First-principles data

Sb2Te3 [Pnma] by PBE+D3(BJ) → effective mass of electrons 0.20 m0
MgCd₂ZnS₄ [Cm, no. 8] by r2SCAN meta-GGA → effective mass of electrons 0.20 m0
LuScTa₂O₈ [Cm, no. 8], uniaxially strained by -1% along [100] by PW91 → effective mass of electrons 0.96 m0
Li₄SrSe₂I₂ [P4/mmm, no. 123], ε = +2% along [110], all other strain components zero by DFT (PBEsol) → effective mass of electrons 0.56 m0
W₄Se₇Te [P3m1, no. 156], -3% equibiaxial strain in (0001) by DFT (PBE) → effective mass of electrons 0.40 m0
CPH6F, sheet by DFT (PBEsol) → effective mass of electrons 0.88 m0
W₃MoS₇Te, two-dimensional structure, biaxial in-plane strain ε = +2.4% by r2SCAN meta-GGA → effective mass of electrons 0.32 m0
In4TeSe2S [P3m1] by r²SCAN+D3(BJ) → effective mass of electrons 0.10 m0
Pb₃TeO₆ [Cmcm, no. 63] by r²SCAN+rVV10 → effective mass of electrons 0.55 m0
Al₆P₅As [Cm, no. 8] by DFT (PBEsol) (remark: doubtful) → effective mass of electrons 0.31 m0
MgCdZn₄S₆ [R3m, no. 160], +0.5% equibiaxial strain in (112̄0) by DFT-LDA → effective mass of electrons 0.17 m0
Zr3Sn3N8 [R3] by BLYP → effective mass of electrons 0.30 m0